At the rev-vdW-DF2 level, the band of the O-H stretch of hydrogen-bonded OH bonded to Si (the lower in wavenumber of 2 such; one mode per cell) at the reacting site after the step O-H* + Mo(NtBu)2(NMe2)2 → O-Mo(NtBu)2(NMe2)* + HNMe2 on α-cristobalite SiO2(101) with a single-silanol density of 4.9 nm⁻² (simulation cell of 1.6 nm²) (remark: not checked against measurements; the product may have lower forms) shows an IR intensity per cell with the field normal to the surface of 370 km/mol.
According to r²SCAN+rVV10, the band of the rock of SiH3 bonded to Si (2 modes per cell) at the reacting site after the step Si2H6(g) → SiH3* + SiH3* (at the two atoms of one dimer (bare Si and bare Ge)) on (001) face of silicon (2×1 structure, rest of the surface covered with H) (simulation cell of 2.4 nm²) (remark: not checked against measurements; this method's intensities are noisy on Si and Ge, and weak ones by twofold or more; the product may have lower forms) has an IR intensity per cell with the field normal to the surface of 1.3 km/mol.